At the HSE06 level, CaBe2Sb2 in C2/m shows a calculated least direct gap of 1.57 eV and a density of 4.56 g/cm³.